Q: What does MS1 give for Ba3Sr3La2In8 [I4/mmm, no. 139] (remark: doubtful: it includes the strain energy of another functional's geometry)?
A: The enthalpy of mixing ΔH_mix from the P4/mmm end members Sr3LaIn4 and Ba3LaIn4 is 2.429 meV atom⁻¹.